DFT results

tetragonal (P42/nmc) HfO2 with Mg on 6.25% of the cation sites and compensating vacancies on 3.12% of the O sites, clamped to the polar phase's (111) plane at -2% biaxial strain, in its own lowest orientation, one quasi-random Hf30Mg2O62 cell by r2SCAN+rVV10 (remark: the tetragonal cell is distorted, and is tetragonal only on average) → average Born effective charge of Mg 2.29 e, average Born effective charge of Hf 5.11 e, average Born effective charge of O -2.55 e